Simulation summary

* SnSiGeO6 (P1): HSE06@PBE computed band-gap energy 4.8 eV
* rhombohedral LaScFe2O6 (R32): PBEsol cell volume per atom 11 Å³/atom